We ran DFT (r2SCAN) on Co7Ge8Ir (R3) and found that its calculated band gap E_g is 0.0 eV. We ran r2SCAN+rVV10 on TaNi6Cu5 (P2/m) and found that its calculated band gap E_g is 0.0 eV.